Ca2CdO3 in Immm by r²SCAN → hole mass (along b) 0.72 m_e, hole mass (along c) 3.2 m_e, hole mass (along a) 6.0 m_e
Rb2U2S5 in Cmce by r2SCAN+rVV10 → hole mass (along c) 7.2 m_e, hole mass (along b) 7.2 m_e
Cd1 H6 K1 Rh1 in No. 149 by r²SCAN → hole mass (in the ab plane) 0.74 m_e, hole mass (along c) 3.4 m_e
Bi2Hg3S2Cl8 in C2/m by r2SCAN+rVV10 → hole mass (at 15° from the normal to the bc plane) 1.2 m_e, hole mass (along b) 3.4 m_e, hole mass (at 15° from c) 5.0 m_e
Cs3HgCl5 in Pnma by r2SCAN+rVV10 → hole mass (along c) 8.6 m_e, hole mass (along a) 15 m_e, hole mass (along b) 44 m_e
C11H6ClMnO4S in No. 2 by r2SCAN+rVV10 → hole mass (at 15° from [111]) 48 m_e
marcasite-type OsAs2 by r²SCAN → hole mass (along b) 0.78 m_e, hole mass (along a) 1.1 m_e, hole mass (along c) 1.3 m_e
F8 Pb3 Sr1 in No. 139 by r²SCAN → hole mass (in the ab plane) 6.6 m_e, hole mass (along c) 3.7 m_e
Bi2 Ca1 Cd1 Cs2 in No. 115 by r2SCAN+rVV10 → hole mass (in the ab plane) 0.55 m_e, hole mass (along c) 2.9 m_e
Be1 Cd1 Se2 in No. 31 by r²SCAN → hole mass (along a) 0.28 m_e, hole mass (along c) 1.6 m_e, hole mass (along b) 13 m_e
Er1 Na1 O12 P4 in No. 14 by r²SCAN → hole mass (normal to the ab plane) 3.7 m_e, hole mass (along b) 10 m_e
lanthanum ferroborate in No. 155 by r2SCAN+U → hole mass (in the ab plane) 2.6 m_e, hole mass (along c) 4.6 m_e